1. Sr2AuBi, (110) film, about 8 Å thick, with As for the outermost Bi: DFT (PBEsol) ionization energy 2.98 eV